Computed values

Task: estimate the HSE06-D3(BJ)//r2SCAN+rVV10 result for the reaction O-H* + Si3H8 → O-SiH(SiH3)2* + H2 on amorphous HfO2 with 6.7 OH/nm² (slab cell with a surface area of 1.19 nm²) (remark: not checked against measurements; one patch of a glass that a learned potential made).
Answer: reaction energy (from the separated reactants to the adsorbed products) -1.39 eV, reaction energy (from the separated reactants to the separated products) -1.27 eV and desorption energy of the gaseous product 0.13 eV

Task: estimate the rev-vdW-DF2//r2SCAN+rVV10 result for the reaction [C5H7O2]* + Ru(cymene)(chd) → [C5H7O2]Ru(cymene)* + chd (Ru(cymene)(chd) = (1,3-cyclohexadiene)(p-cymene)ruthenium) at a full inhibitor layer of acetylacetone (enol) (bound by Hacac → C5H7O2* + ½ H2; 3.4 per nm²), less one molecule per cell, on bare TiN(100) (1.78 nm² cell) (remark: not checked against measurements; a spectator ligand has slipped on or left its metal).
Answer: reaction energy (from the separated reactants to the separated products) 2.38 eV

Task: estimate the HSE06-D3(BJ)//r2SCAN+rVV10 result for the reaction O-[C3H9Si]* + Mn(iPr-amd)2 → O-Mn(iPr-amd)* + [C3H9Si]iPr-amd (Mn(iPr-amd)2 = bis(N,N'-diisopropylacetamidinato)manganese) at a full inhibitor layer of (dimethylamino)trimethylsilane (bound by SiMe3(NMe2) + H* → SiC3H9* + C2H7N; 2.8 per nm²), less one molecule per cell, on amorphous SiO2 with 4.1 OH per nm² (1.45 nm² cell) (remark: not checked against measurements; one patch of a glass that a learned potential made; the slab has a lower form).
Answer: reaction energy (from the separated reactants to the adsorbed products) 0.47 eV and reaction energy (from the separated reactants to the separated products) 0.64 eV

Q: What does optB88-vdW//r2SCAN+rVV10 give for the reaction WCl5 → WCl4* + Cl* at a full inhibitor layer of butanethiol (bound by BuSH → C4H9S* + ½ H2; 6.1 per nm²) on bare tungsten(110) (slab cell with a surface area of 1.48 nm²) (remark: not checked against measurements; the inhibitors move aside, over an unknown barrier)?
A: The reaction energy (from the separated reactants to the adsorbed products) is 1.04 eV.

Q: What does rev-vdW-DF2//r2SCAN+rVV10 give for the reaction Ru(tmm)(CO)3 → Ru(tmm)(CO)2* + CO* (Ru(tmm)(CO)3 = tricarbonyl(trimethylenemethane)ruthenium) at a full inhibitor layer of butanethiol (bound by BuSH → C4H9S* + ½ H2; 5.9 per nm²) on bare Cu(100) (1.01 nm² cell) (remark: not checked against measurements; a product has no bond to the surface, and might desorb; a surface atom is drawn up, over an unknown barrier)?
A: The reaction energy (from the separated reactants to the adsorbed products) is 2.13 eV.

Q: What does r2SCAN+rVV10 give for the reaction Mo(cht)(CO)2* + H2 → Mo(cht)(CO)(H2)* + CO on Si(100)-(2×1), with one H on each dimer atom, carrying the product of Mo(cht)(CO)3 → Mo(cht)(CO)2* + CO (slab cell with a surface area of 1.18 nm²) (remark: not checked against measurements)?
A: The reaction energy (from the separated reactants to the adsorbed products) is 1.18 eV, the reaction energy (from the separated reactants to the separated products) is 1.34 eV and the desorption energy of the gaseous product is 0.16 eV.

Q: What does optB88-vdW//r2SCAN+rVV10 give for the reaction Ru(tmm)(CO)3 → Ru(tmm)(CO)2* + CO (Ru(tmm)(CO)3 = tricarbonyl(trimethylenemethane)ruthenium) at a full inhibitor layer of butylphosphonic acid (bound by BuPO3H2 + OH* → PC4H10O3* + H2O; 3.4 per nm²) on amorphous MoO3 surface bearing 4.1 OH groups per square nanometer, a model of the native oxide on Mo metal (slab cell with a surface area of 1.46 nm²) (remark: not checked against measurements; one patch of a glass that a learned potential made)?
A: The reaction energy (from the separated reactants to the adsorbed products) is 0.82 eV.

Task: estimate the optB88-vdW//r2SCAN+rVV10 result for the reaction Hf(NEtMe)4 → Hf(NEtMe)3* + NEtMe* (Hf(NEtMe)4 = tetrakis(ethylmethylamido)hafnium) on Ru(0001) surface with a full monolayer of hydrogen adsorbed at fcc sites (slab cell with a surface area of 1.01 nm²) (remark: not checked against measurements).
Answer: reaction energy (from the separated reactants to the adsorbed products, with the surface annealed) -0.80 eV